With r2SCAN meta-GGA, we obtain for As3ScY2 (space group P-3m1) an interband ε2 (0.5 eV) of 1.7, an interband ε2 (0.75 eV) of 0.23, an interband ε2 (1 eV) of 3.6, an interband ε2 (1.25 eV) of 13, an interband ε2 (1.5 eV) of 14 and an interband ε2 (2 eV) of 11. With r2SCAN meta-GGA, we obtain for Ga6La (space group P4/nbm) an interband ε2 (3 eV) of 23 and an interband ε2 (5 eV) of 6.6. Calculations on Al4IrLa2Pt3 (space group P-4m2) with r2SCAN meta-GGA yield an interband ε2 (0.5 eV) of 55, an interband ε2 (0.75 eV) of 51, an interband ε2 (1 eV) of 36, an interband ε2 (1.25 eV) of 30, an interband ε2 (1.5 eV) of 23 and an interband ε2 (2 eV) of 14. Calculations on CuIn3Sc5 (space group P63/mcm) with r2SCAN meta-GGA yield an interband ε2 (3 eV) of 9.0 and an interband ε2 (5 eV) of 11. Calculations on ZrPtCuSi2 (space group I-4m2) with r2SCAN meta-GGA yield an interband ε2 (3 eV) of 15 and an interband ε2 (5 eV) of 10. With r2SCAN meta-GGA, we obtain for LaMg5Ni (space group Cmcm) an interband ε2 (3 eV) of 10 and an interband ε2 (5 eV) of 3.0. Calculations on Al3Ca2Rh2 (space group C2/m) with r2SCAN meta-GGA yield an interband ε2 (3 eV) of 9.7 and an interband ε2 (5 eV) of 4.2. With r2SCAN meta-GGA, we obtain for Ga2Ir3Mg3 (space group Immm) an interband ε2 (0.5 eV) of 66, an interband ε2 (0.75 eV) of 45, an interband ε2 (1 eV) of 32, an interband ε2 (1.25 eV) of 29, an interband ε2 (1.5 eV) of 23 and an interband ε2 (2 eV) of 13. With r2SCAN meta-GGA, we obtain for As2BaTi2 (space group I4/mmm) an interband ε2 (0.5 eV) of 23, an interband ε2 (0.75 eV) of 12, an interband ε2 (1 eV) of 6.4, an interband ε2 (1.25 eV) of 5.6, an interband ε2 (1.5 eV) of 6.5 and an interband ε2 (2 eV) of 6.9. Calculations on Ge5Ir3Nd2 (space group Ibam) with r2SCAN meta-GGA yield an interband ε2 (3 eV) of 14 and an interband ε2 (5 eV) of 11. With r2SCAN meta-GGA, we obtain for BiPd2Zr (space group P4/mmm) an interband ε2 (3 eV) of 20 and an interband ε2 (5 eV) of 10. With r2SCAN meta-GGA, we obtain for P2Pd7Sn2Sr (space group C2/m) an interband ε2 (0.5 eV) of 51, an interband ε2 (0.75 eV) of 33, an interband ε2 (1 eV) of 28, an interband ε2 (1.25 eV) of 22, an interband ε2 (1.5 eV) of 17 and an interband ε2 (2 eV) of 13.